Computed values

PBEsol+SOC + Landauer transport run on [1-100]-tilt symmetric grain boundary on (11-24) in hcp-Hf (remark: the same calculation in r2SCAN missed its lab check; may include another fault beside the boundary; a lower structure may exist; may depend on the cell's size; the boundary is a wide layer) finished: specific resistance = 3.36 fΩ m², mean electron reflection probability = 65.4 %, Landauer conductance per area = 0.1947 ×10¹⁵ S/m²
PBEsol on r2SCAN geometries run on GaSb (space group F-43m, No. 216), coherent (111) twin boundary, rotation twin, 2% biaxial tensile strain in the plane (remark: not checked against measurements) finished: fault energy = 27.4 mJ/m²
optB88-vdW//r2SCAN+rVV10 run on bare Ru(0001), reaction C2H5S* + H2 → EtSH + H* at a full inhibitor layer of ethanethiol (bound by EtSH → C2H5S* + ½ H2; 6.3 per nm²), 1.57 nm² cell (remark: r2SCAN+rVV10 missed its lab check on layers' densities and losses) finished: reaction energy (from the separated reactants to the adsorbed products) = 0.46 eV, reaction energy (from the separated reactants to the separated products) = 0.92 eV, desorption energy of the gaseous product = 0.46 eV
r2SCAN ΔSCF run on zinc-blende SiGe (space group F-43m), vacancy of Ge next to interstitial O, an ordered alloy, charge 0, atom: Ge with 4 Si at 2.42 to 2.53 Å, 3.6 Å from the defect (remark: such values missed their lab check; one k-point can split like atoms by about 0.3 eV) finished: core-level Ge 2p binding-energy shift (relative to the perfect crystal) = 0.04 eV, initial-state part of the Ge 2p shift (relative to the perfect crystal) = 0.09 eV, final-state (screening) part of the Ge 2p shift (relative to the perfect crystal) = -0.05 eV
ωB97M-V//ωB97X-D3(BJ) run on gaseous SnMe2(OH), name: hydroxodimethyltin (remark: not checked against measurements) finished: vertical ionization energy = 7.58 eV, adiabatic ionization energy = 6.62 eV, vertical electron affinity = 1.20 eV, adiabatic electron affinity = 1.87 eV, anion vertical detachment energy = 2.42 eV
scalar-relativistic r2SCAN run on an isolated pair of neutral F and Tc atoms, lowest electronic state found, spin-unrestricted finished: expectation value of S² (1.1 Å apart) = 0.00, expectation value of S² (1.2 Å apart) = 0.00, expectation value of S² (1.3 Å apart) = 6.00, expectation value of S² (1.4 Å apart) = 6.00, expectation value of S² (1.5 Å apart) = 6.00, expectation value of S² (1.6 Å apart) = 6.00
DFT (r2SCAN) run on amorphous indium gallium zinc oxide with an atomic ratio of In:Ga:Zn = 2:2:1, O atom (bonded to 1 In and 2 Ga; 3.81 Å from the defect) at interstitial H (charge +1; as a hydroxyl; nearest metals Ga at 2.4 Å, In at 2.5 Å, Ga at 2.5 Å, Zn at 2.6 Å and Ga at 2.9 Å) (remark: not checked against measurements; a learned potential made the glass; without the cell's charged background, about 0.2 eV higher per unit of positive charge; with the core hole its sign may differ) finished: initial-state O 1s binding-energy shift (relative to its element's mean in the defect-free film) = -0.47 eV, initial-state O 1s binding-energy shift (relative to the same atom without the defect) = 0.04 eV
DD-PBE0 run on interstitial hydrogen in amorphous indium zinc oxide (In:Zn = 1:3), N = 153 atoms, sample 6 (remark: a learned potential made the glass; not checked against measurements) finished: transition level below conduction band (+1/-1, between each charge's most stable site, counting only the hydride at -1) = -0.95 eV, transition level below conduction band (+1/-1, between each charge's most stable site) = -0.90 eV
ωB97M-V//ωB97X-D3(BJ) run on gas-phase dissociative ionization e⁻ + PH2(OtBu) → PH2 + OtBu⁺ (rearranged) + 2 e⁻ (remark: not checked against measurements) finished: thermochemical threshold energy at 0 K = 9.21 eV
harmonic transition-state theory on RPBE//rev-vdW-DF2 run on the reaction AlH(CH3)2* → AlH(CH3)* + CH3* on Al-terminated θ-CuAl2(001) precovered with 2.2 acac per nm², 1.83 nm² cell, acac: acetylacetonate (remark: the layer has a lower arrangement that the search missed; the surface itself rearranges; counts from the reactant's rearranged layer) finished: log10 of the reaction probability per collision from the gas (300 °C, if the layer doesn't block it) = -5.9
hybrid DFT (HSE06) run on baddeleyite (ZrO2), v_{O} center, charge +1, spin 1/2, on the O site with 3 Zr at a mean 2.09 Å, about C1 symmetry, nucleus: O with 3 Zr at 2.06 to 2.12 Å, 3.63 Å from the atom with the most spin finished: principal ¹⁷O hyperfine value (smallest in size) = -5.27 MHz, principal ¹⁷O hyperfine value (middle in size) = -5.39 MHz, principal ¹⁷O hyperfine value (largest in size) = -13.6 MHz, core-polarization part of the isotropic ¹⁷O hyperfine coupling = 1.97 MHz
r2SCAN-D4//PBE0-D3(BJ) run on gaseous MnI finished: energy of the broken-symmetry quintet relative to the septet = 76.7 kJ/mol
r2SCAN+rVV10//rev-vdW-DF2 run on Mo(110) with adsorbed BHOC(CH3)(CHC(CH3)(O)) (remark: the same calculation in rev-vdW-DF2 missed its lab check) finished: formation energy (against BH3(g), H2O(g), CH4(g) and H2(g)) = 1.14 eV
LC-ωPBE-D3(BJ)/SMD//B3LYP-D4 run on reaction H2SO4 + In(OH)2(PH2)(H2O) → S(O)2(OH)(OIn(OH)2(H2O)) + PH3 in aqueous solution, 1 M undissociated species in pure water, implicit solvent only (remark: checked against only a few measurements) finished: Gibbs energy of reaction at 25 °C = -68.0 kJ/mol
r2SCAN-D4//PBE0-D3(BJ) run on the gas-phase reaction Zr(NEt2)4 → ZrH(NEt2)3 + EtN=CHMe (remark: not checked against measurements) finished: reaction enthalpy at 298 K = 162.9 kJ/mol
DFT (r2SCAN) run on WAlB (space group Cmcm) (remark: not checked against measurements) finished: ballistic conductance per area (across the (111) plane) = 0.377 ×10¹⁵ S/m², ballistic conductance per area (mean over all planes) = 0.328 ×10¹⁵ S/m²